Within LAK on r2SCAN geometries, an O atom (bonded to 3 Ga; 2.80 Å from the defect) at an O vacancy (charge +2; the missing O was bonded to 1 In and 2 Ga; nearest metals Ga at 2.2 Å, In at 2.5 Å, Ga at 2.7 Å, Ga at 3.2 Å and In at 3.7 Å) in melt-quenched amorphous InGaZnO4 (quench rate 3 K/ps) (remark: such values missed their lab check; a learned potential made the glass; includes a lasting rearrangement of the glass) is found to have a quadrupole coupling C_Q of ¹⁷O of 3.78 MHz.